Compound  Symmetry  System  Theory  Result
Hg3Sb4Sc2  P-43m  ε = +3.6% along [110], all other strain components zero  r2SCAN meta-GGA  hole mass (harmonic mean over directions) 0.137 m_e; energy relative to the unstrained cell 8.525 meV/atom; uniaxial stress, positive in tension 2.377 GPa
Ti6C3N  C2  on the lattice of Zr6C3N  GGA-PBEsol  calculated band gap 0.00 eV